crystal  system  theory  remark  log10 of the uptake rate on Mo(110) over that on SiO2 (250 °C)
bare Mo(110) surface relative to amorphous SiO₂ with 4.1 OH nm⁻²  initial uptake of MoOCl4 after the inhibitor (dimethylamino)trimethylsilane (100 Pa; a layer with a one-molecule gap in each cell wherever it stays), precursor gas at 10 Pa  transition-state theory on optB88-vdW//r2SCAN+rVV10 (no better than guessing on published processes)  r2SCAN+rVV10 missed its lab check on sticking probabilities; first steps on ideal surfaces, not a film's selectivity; one patch of a glass that a learned potential made; the slab has a lower form; this approach missed its lab check on selectivity; uptake on Mo(110) may be too high  6.2